First-principles data

free-standing (010) slab of polar orthorhombic (Pca21) HfO$_2$ with 6 cation layers, polar axis c, 2×1 cell, bare, doped with 1 Ti for Hf per 53 Å² cell, dopants in the outermost cation layer at the face with the higher vacuum level before doping; LDA on r²SCAN+rVV10 geometries (remark: the same calculation in r2SCAN+rVV10 missed its lab check); Ti seg. energy vs. mid-film position (favorable when negative) -0.751 eV per Ti